Task: estimate the r²SCAN result for rock-salt yttrium monoselenide.
Answer: theoretical density 5.84 g/cc, energy relative to competing phases -27 meV/atom, cohesive energy Ec 5.33 eV atom⁻¹ and DOS at the Fermi level 0.50 per eV per atom